DFT results

Crystal  Space group  System  Theory  Remark  Result
triclinic BaAg2SnTeS2Se  P1, triclinic  -  DFT (PBEsol)  -  hole mass (harmonic mean over directions) 0.435 m_e
orthorhombic Mg3Te2Se  Immm, orthorhombic  -  r2SCAN meta-GGA  -  hole mass (harmonic mean over directions) 0.512 m_e; shear modulus (Hill average) 36.61 GPa; Young's modulus (Hill average) 89.59 GPa; energy of mixing from MgSe and MgTe in the Fm-3m structure 25.28 meV/atom; Poisson's ratio (Hill average) 0.224; longitudinal speed of sound in a polycrystal 4.717 km/s
monoclinic AsSe2  C2, monoclinic  nanosheet, 2 layers  rVV10  -  hole mass (harmonic mean over directions) 0.314 m_e
cubic Ag3VSe4  P-43m, cubic  -  DFT-LDA  -  hole mass (harmonic mean over directions) 0.650 m_e
rhombohedral Al5As3Sb2  R3m, rhombohedral  -  r2SCAN meta-GGA  -  hole mass (harmonic mean over directions) 0.250 m_e
monoclinic Rb2K2AuBr2Cl  P2/m, monoclinic  -  r2SCAN meta-GGA  doubtful  hole mass (harmonic mean over directions) 1.994 m_e
orthorhombic Ga8S8TeSe3  Pmm2, orthorhombic  -  r2SCAN meta-GGA  -  hole mass (harmonic mean over directions) 2.048 m_e; energy of mixing from Ga2S2Te and Ga2S2Se in the I41md structure 1.958 meV/atom
MgIn2S2Te2  C2  -  DFT (PBEsol)  doubtful  hole mass (harmonic mean over directions) 0.250 m_e
In5P4As  I-4  -  AM05  -  hole mass (harmonic mean over directions) 0.093 m_e
tetragonal SrCaCr2O8  I-4m2, tetragonal  -  SG4  -  hole mass (harmonic mean over directions) 5.298 m_e
rhombohedral InAl4P4As  R3m, rhombohedral  -  LAK  -  hole mass (harmonic mean over directions) 0.403 m_e
trigonal NaCuTiF6  P312, trigonal  -  DFT (PBEsol)  -  hole mass (harmonic mean over directions) 4.391 m_e; shear modulus (Hill average) 22.20 GPa; Young's modulus (Hill average) 60.09 GPa; highest zone-centre vibration of the computed cell 532.8 cm⁻¹; median energy of the optical transitions 1.519 eV; Poisson's ratio (Hill average) 0.353